Simulation summary

Compound; Space group; Case; Theory; Result
hcp Re; P63/mmc; +0.8% uniaxial deformation along [1-100]; PET-OMat-S (machine-learned potential); "elastic strain energy 1.140 meV per atom; uniaxial stress (+ tensile, − compressive) 2.941 GPa"
C1 N1 Ti2; P4/mmm; biaxially strained by +3% in the (001) plane, cell otherwise fixed; GFN1-xTB (tight binding); "elastic strain energy 29.96 meV per atom; mean in-plane stress σ∥ (positive = tensile) 15.11 GPa"
Ta3TiC4; Pmmm; +3% uniaxial strain along [010], other dimensions held; PET-MAD-S 1.6 (machine-learned potential); "elastic strain energy 16.17 meV per atom; uniaxial stress (+ tensile, − compressive) 15.23 GPa"
Ge2 Si1; I-4m2; biaxially strained by -2% in the (110) plane; GFN1-xTB (tight binding); "elastic strain energy 6.903 meV per atom; mean in-plane stress σ∥ (positive = tensile) -2.397 GPa"
Bi1 Sb3 Te6; -; two-dimensional (2D) nanosheet, under an in-plane biaxial strain of +1%; PBE+D3(BJ); "elastic strain energy 1.566 meV per atom; mean in-plane 2D stress (positive = tensile) 0.760 N/m"
ZrSe2; P-3m1; -3% uniaxial strain along [11-20]; LDA; "elastic strain energy 7.721 meV per atom; uniaxial stress (+ tensile, − compressive) -3.279 GPa"
Mo2 S3 Se1; -; two-dimensional (2D) nanosheet, under an in-plane biaxial strain of -1.2%; PBEsol; "elastic strain energy 4.694 meV per atom; mean in-plane 2D stress (positive = tensile) -2.078 N/m"
Hf1 S2 Se2 Sn1; P2/m; biaxially strained by +3% in the (100) plane, cell otherwise fixed; PET-OMat-S+D3(BJ) (machine-learned potential); "elastic strain energy 17.69 meV per atom; mean in-plane stress σ∥ (positive = tensile) 3.720 GPa"
Mn1 Ni3; P4/mmm; +0.8% uniaxial deformation along [001]; PET-OMat-S (machine-learned potential); "elastic strain energy 0.350 meV per atom; uniaxial stress (+ tensile, − compressive) 1.303 GPa"
Co1 Ni1 Ru1 Si6; P3m1; biaxially strained by +2% in the (0001) plane; MACE-MPA-0 (machine-learned potential); "elastic strain energy 6.534 meV per atom; mean in-plane stress σ∥ (positive = tensile) 3.783 GPa"
Li4 Nb1 O4; I4/m; +1.5% uniaxial deformation along [100]; MACE-MPA-0 (machine-learned potential); "elastic strain energy 0.513 meV per atom; uniaxial stress (+ tensile, − compressive) 0.988 GPa"
O3 Si1 Zn1; R32; uniaxial strain ∥ [0001]: -3%, transverse dimensions constant; PBEsol; "elastic strain energy 11.52 meV per atom; uniaxial stress (+ tensile, − compressive) -13.55 GPa"